crystal, symmetry, system, functional, remark, result
CoNi4Cu3, P1, -, GGA-PBEsol, -, a-axis lattice constant 2.463 angstrom; unit-cell parameter b 4.274 angstrom; unit-cell parameter c 8.619 angstrom; theoretical density 9.387 g/cm³; average nearest-neighbor distance 2.441 angstrom; average distance from Ni to its 12 nearest neighbors 2.461 angstrom
Pd2AuCu3, P4/mmm, "(110) surface plane, 6.4 Å thin film", HSE, -, WF 5.0 eV
In6Sn7, R-3m, -, MACE-MPA-0 (machine-learned potential), -, enthalpy of formation 0.1 eV atom⁻¹
ordered Ba0.5Sr0.5WO4, I-4m2, "(100) surface plane, 11.8 Å thin film", HSE, -, ionization potential (IP) 8.3 eV
Sc2Se, Pnma, "(100) surface plane, 10.8 Å thin film", vdW-DF3-opt1, -, WF 3.7 eV
Sr3Sn2O7, Cmcm, "point defect Rb_{Sr} (5-fold site), 1 in every 6 substituted", WC, -, calculated largest E_g near the Fermi energy 1.942 eV; calculated energy separation between the highest filled and lowest empty states 0.000 eV
Nb5C4N, R-3m, "neutral point defect N_{C} (site 2 of 2), 40-atom supercell", r²SCAN, -, N(E) within ~0.4 eV of E_F 0.376 states/eV per atom
Pt5PdCu4, P4/mmm, "(110) surface plane, 7.7 Å thin film", r²SCAN, -, WF 5.2 eV
TiVCrMn, F-43m, "(110) surface, 4.1 Å film", r2SCAN-L, -, WF 4.4 eV
ordered LaCo2Si0.5Ge0.5N, Amm2, -, HSE, doubtful, atomic volume 15 Å^3/atom
Hf6VSb2, P31m, "neutral point defect Va_{Sb}, 27-atom supercell", SCAN+rVV10, -, N(E) within ~0.4 eV of E_F 0.824 states/eV per atom
ordered In4.5Ga0.5Sn, P4/mmm, "neutral point defect Ga_{In} (site 3 of 4), 24-atom host supercell, chemical potentials taken from the elemental phases", vdW-DF-cx, doubtful: it includes the strain energy of another functional's geometry, formation enthalpy 0.0 eV
B2 CoFe, -, "point defect Au_{Co}, 1 in every 16 substituted", GGA-PBEsol, -, spin polarization near the Fermi level -66.12 %; cell spin magnetic moment 70.77 μB; maximum local spin moment 2.755 μB
SrNi2Zn3, Cmcm, -, r²SCAN, -, a-axis lattice constant 9.990 angstrom; unit-cell parameter b 7.924 angstrom; unit-cell parameter c 5.135 angstrom; theoretical density 6.555 g/cm³; average nearest-neighbor distance 2.546 angstrom; average distance from Sr to its 21 nearest neighbors 3.441 angstrom
AuAsTe, C2/m, -, HSE, doubtful: it includes the strain energy of another functional's geometry, enthalpy of formation 0.0 eV atom⁻¹
CsLaSTe, R3m, "(11-20) surface, 4.5 Å film", HISS, -, ionization potential (IP) 5.4 eV
KZrTe2, R3m, "(11-20) surface plane, 8.1 Å thin film", HSE, -, N(E) within ~0.2 eV of E_F 0.413 states/eV per atom
Sn3S4Se2, R3, "two-dimensional structure, 2 ML", MS-PBEl, -, hole conductivity effective mass (directional harmonic mean) 0.546 m₀
Fe3Co5, P4mm, "Cr substituting for Fe (site 1 of 3), 1 in 12", GGA-PBEsol, doubtful, substitution energy E_sub 0.7 eV
Ti5Te4, I4/m, "(101) surface plane, 6.9 Å thin film", LDA, -, WF 3.8 eV
In2TeSe, R-3m, -, LAK, -, N(E) within ~0.4 eV of E_F 0.436 states/eV per atom
RbCl3, P-1, -, EV93, -, calculated minimum direct band gap 2.508 eV
ordered W0.25Mo0.75Se1.5Te0.5, Imm2, "neutral point defect O_{i}, 24-atom host supercell, chemical potentials taken from the elemental phases", r²SCAN, doubtful: it includes the strain energy of another functional's geometry, formation enthalpy 1.2 eV
ScHfAu4, C2/m, "(010) surface plane, 7.0 Å thin film", optB88-vdW, doubtful: it includes the strain energy of another functional's geometry, surface energy σ 2.0 J m⁻²